{"compound": "CF3⁺ + Mg(CF3) + 2e⁻ fragmentation channel of gas-phase Mg(CF3)2 under electron impact", "method": "PBE0-D3(BJ)//ωB97X-D3(BJ)", "remark": "not checked against measurements", "0 K thermochemical limit for the reaction [eV]": 11.61}
{"compound": "polar dissociation of an isolated HfCl4(NH3) molecule to HfCl4⁻ and NH3⁺ by electron impact", "method": "ωB97M-V//ωB97X-D3(BJ)", "remark": "not checked against measurements", "0 K thermochemical limit for the reaction [eV]": 9.92}
{"compound": "the gas-phase dissociative electron attachment e⁻ + SiF3(NHtBu) → SiF2(NHtBu)⁻ + F", "method": "PBE0-D3(BJ)//ωB97X-D3(BJ)", "remark": "not checked against measurements", "0 K thermochemical limit for the reaction [eV]": 5.17}
{"compound": "polar dissociation of an isolated SiHF molecule to SiH⁺ and F⁻ by electron impact", "method": "CCSD(T)//ωB97X-D3(BJ)", "remark": "not checked against measurements", "0 K thermochemical limit for the reaction [eV]": 10.73}
{"compound": "the gas-phase dissociative ionization e⁻ + PbOCl → PbO⁺ + Cl + 2 e⁻", "method": "CCSD(T)//ωB97X-D3(BJ)", "remark": "not checked against measurements", "0 K thermochemical limit for the reaction [eV]": 10.99}
{"compound": "the gas-phase dissociative electron attachment e⁻ + SeMe → Se + CH3⁻", "method": "CCSD(T)//ωB97X-D3(BJ)", "remark": "not checked against measurements", "0 K thermochemical limit for the reaction [eV]": 2.56}
{"compound": "gas-phase dissociative ionization e⁻ + IrMe → Ir + CH3⁺ + 2 e⁻", "method": "r2SCAN-D4//ωB97X-D3(BJ)", "remark": "not checked against measurements", "0 K thermochemical limit for the reaction [eV]": 13.03}
{"compound": "the gas-phase ion-pair formation e⁻ + RhCp(py) → Rh(py)⁺ (rearranged) + Cp⁻ + e⁻", "system": "py: pyridine", "method": "ωB97M-V//ωB97X-D3(BJ)", "remark": "not checked against measurements", "0 K thermochemical limit for the reaction [eV]": 7.91}
{"compound": "gas-phase dissociative ionization e⁻ + Ru(EtCp)2 → Ru(EtCp) + EtCp⁺ + 2 e⁻", "method": "r2SCAN-D4//ωB97X-D3(BJ)", "remark": "not checked against measurements; a ground state's spin is unsure", "0 K thermochemical limit for the reaction [eV]": 13.57}
{"compound": "gas-phase dissociative electron attachment e⁻ + SnMe2(NH2) → SnMe(NH2)⁻ + CH3", "method": "PBE0-D3(BJ)//ωB97X-D3(BJ)", "remark": "not checked against measurements", "0 K thermochemical limit for the reaction [eV]": 0.88}
{"compound": "the gas-phase ion-pair formation e⁻ + WF5(NCO) → WF4(NCO)⁺ + F⁻ + e⁻", "method": "PBE0-D3(BJ)//ωB97X-D3(BJ)", "remark": "not checked against measurements", "0 K thermochemical limit for the reaction [eV]": 9.88}
{"compound": "gas-phase dissociative electron attachment e⁻ + IrCp(C2H4)2 → Ir(C2H4)2 + Cp⁻", "method": "r2SCAN-D4//ωB97X-D3(BJ)", "remark": "not checked against measurements", "0 K thermochemical limit for the reaction [eV]": 1.89}
{"compound": "the gas-phase ion-pair formation e⁻ + HfOF2 → HfOF⁺ + F⁻ + e⁻", "method": "CCSD(T)//ωB97X-D3(BJ)", "remark": "not checked against measurements", "0 K thermochemical limit for the reaction [eV]": 10.74}
{"compound": "gas-phase ion-pair formation e⁻ + AlH2(OtBu) → AlH(OtBu)⁺ (rearranged) + H⁻ + e⁻", "method": "ωB97M-V//ωB97X-D3(BJ)", "remark": "not checked against measurements", "0 K thermochemical limit for the reaction [eV]": 9.34}
{"compound": "gas-phase dissociative ionization e⁻ + TiCl2(NMe2)2 → TiCl2(NMe2)⁺ + NMe2 + 2 e⁻", "method": "PBE0-D3(BJ)//ωB97X-D3(BJ)", "remark": "not checked against measurements", "0 K thermochemical limit for the reaction [eV]": 10.65}
{"compound": "gas-phase dissociative ionization e⁻ + GeH2(SMe2) → GeH(SMe2) + H⁺ + 2 e⁻", "method": "PBE0-D3(BJ)//ωB97X-D3(BJ)", "remark": "not checked against measurements", "0 K thermochemical limit for the reaction [eV]": 16.49}
{"compound": "reaction RuO3F2(g) + e⁻ → RuO2F2(g) + O⁻(g)", "method": "CCSD(T)//ωB97X-D3(BJ)", "remark": "not checked against measurements; some of this molecule's thresholds have a large triples correction", "0 K thermochemical limit for the reaction [eV]": 0.51}
{"compound": "gas-phase dissociative electron attachment e⁻ + GaMeF2 → GaMeF + F⁻", "method": "r2SCAN-D4//ωB97X-D3(BJ)", "remark": "not checked against measurements", "0 K thermochemical limit for the reaction [eV]": 2.12}
{"compound": "the gas-phase dissociative ionization e⁻ + CF3COOH → CF3CO2 + H⁺ + 2 e⁻", "system": "parent molecule: trifluoroacetic acid", "method": "CCSD(T)//ωB97X-D3(BJ)", "0 K thermochemical limit for the reaction [eV]": 18.42}
{"compound": "TaCl3(OCH2CF3) + Cl⁺ + 2e⁻ channel in the electron ionization of gas-phase TaCl4(OCH2CF3)", "method": "PBE0-D3(BJ)//ωB97X-D3(BJ)", "remark": "not checked against measurements", "0 K thermochemical limit for the reaction [eV]": 16.84}
{"compound": "gas-phase dissociative electron attachment e⁻ + SiCl2(OEt) → SiCl2⁻ + OEt", "method": "CCSD(T)//ωB97X-D3(BJ)", "remark": "not checked against measurements; a structure keeps a stray imaginary mode", "0 K thermochemical limit for the reaction [eV]": 1.90}
{"compound": "the gas-phase ion-pair formation e⁻ + SnCl3(OCH2CF3) → SnCl3⁻ + OCH2CF3⁺ (rearranged) + e⁻", "method": "PBE0-D3(BJ)//ωB97X-D3(BJ)", "remark": "not checked against measurements", "0 K thermochemical limit for the reaction [eV]": 6.89}
{"compound": "the gas-phase ion-pair formation e⁻ + SnHBr → SnBr⁺ + H⁻ + e⁻", "method": "CCSD(T)//ωB97X-D3(BJ)", "remark": "not checked against measurements", "0 K thermochemical limit for the reaction [eV]": 8.87}
{"compound": "O2CH⁻ formation from Ni(O2CH)2 by gas-phase DEA with loss of neutral Ni(O2CH)", "method": "r2SCAN-D4//ωB97X-D3(BJ)", "remark": "not checked against measurements; a ground state's spin is unsure", "0 K thermochemical limit for the reaction [eV]": 1.01}